methyl-functionalized amorphous SiO$_2$ (model of SiOCH) with 2.8 Si-CH$_3$/nm² and 1.4 OH/nm², reaction Ru(tmm)(CO)3 → Ru(tmm)(CO)2* + CO (Ru(tmm)(CO)3 = tricarbonyl(trimethylenemethane)ruthenium) at a full inhibitor layer of methanesulfonic acid (bound by MeSO3H + OH* → CH3SO3* + H2O; 0.7 per nm²), 1.45 nm² supercell by r2SCAN+rVV10 (remark: not checked against measurements; one patch of a glass that a learned potential made; the slab may have a lower form) => transition-state energy (relative to the separated reactants) 1.35 eV, activation barrier (from the adsorbed state) 1.82 eV, shift of the transition-state energy by the inhibitor (inhibited less uninhibited surface, each at its best site) 0.15 eV, reaction energy (from the separated reactants to the adsorbed products) 1.16 eV, reaction energy (from the separated reactants to the separated products) 1.38 eV